[DFT (PBEsol)] SrHf₂N₃ in P3̄m1, #164: formation energy = -1.66 eV per atom
[DFT (r2SCAN)] BaThO₃ in Pnma, #62: density = 7.58 g/cm³, energy above competing phases = 10 meV/atom, cohesive energy = 6.93 eV/atom [measured: BaThO3 (phase not stated): density 7.66 g/cm³ (given as specific gravity)]
[DFT (r2SCAN)] SrCaPb₂S₄ in P4/nmm, #129: formation energy = -1.55 eV per atom
[DFT (r2SCAN)] Th₂In in I4/mcm, #140: net magnetic moment = 0.00 μB per atom
[r2SCAN+rVV10] HgReO₄ in P1̄, #2: calculated band gap = 2.66 eV
[DFT (r2SCAN)] CsLaO₂ in R3m, #160: calculated least direct gap = 3.50 eV
[derived from a calculation of effective masses (r2SCAN on HSE06's structure, without spin-orbit coupling)] Cs₃TlF₄ in Pm3̄m, #221: ratio of the heavier carrier's mean mass to the lighter one's in r2SCAN = 1.17
[DFT (r2SCAN)] K₃Sc(BO₃)₂ in P3̄m1, #164: net magnetic moment = 0.00 μB per atom